Calculated properties

* Ru(0001) (clean surface), C atom (in C14H17Ru; bonded to H, 2 C and Ru; one of 5 alike) of the adsorbed product of the step Ru(EtCp)2 → C14H17Ru* + H* (Ru(EtCp)2 dissociates at a C-H bond of an ethyl's CH3), adsorbate coverage of 0.99 per nm²: r2SCAN+rVV10 (remark: the product may have lower forms) C–H bond length 1.08 Å, C–C bond length 1.43 Å, C–Ru bond length 2.17 Å, height above the topmost non-hydrogen atom of the adsorbate-free surface 6.0 Å